Simulation summary

Nb4AuIn (space group Cmmm)
functional: DFT-r2SCAN
Nb 4d PDOS per atom integrated over occupied states: 4.2
band center ε_4d − E_F of occupied Nb states: -1.94 eV
Au 5d PDOS per atom integrated over occupied states: 9.5
band center ε_5d − E_F of occupied Au states: -5.45 eV
In 5s PDOS per atom integrated over occupied states: 1.1
band center ε_5s − E_F of occupied In states: -6.45 eV

MnCuAl (space group P4/nmm)
functional: DFT-r2SCAN
Mn-3d N(E_F) per eV per Mn atom: 0.62
Cu-3d N(E_F) per eV per Cu atom: 0.065
Al-3p N(E_F) per eV per Al atom: 0.22